Simulation summary

Calculations on LiLa2VO6 (P-1, No. 2) (temp. 300 K) with r²SCAN yield a cubic anharmonicity of the forces at classical thermal amplitudes as a percentage of the harmonic term of 15, a % of heat-carrying phonon scattering from 4ph processes of 5 and a percent of lattice heat conduction due to interband phonon tunneling of 12.